Simulation summary

With r2SCAN+rVV10 on rev-vdW-DF2 geometries, we obtain for an ordered monolayer of the amine C12H27N (R-NH2 → RNH2*, R = dodecyl) on bare Cu2O(111) (remark: this kind of calculation missed its lab check; a non-stoichiometric surface may be more stable; at one density or more, not every molecule is bonded to the surface; at one density or more, includes a rearrangement of the surface) a packing density with the lowest energy per molecule (out of 3.23 and 4.84) of 3.23 molecules/nm².